crystal, space group, method, Fermi-level density of states [per eV per atom]
Y6Ag2C, P2_1/c, DFT-r2SCAN, 1.02
Ti8CN2, C2/m, DFT-r2SCAN, 0.70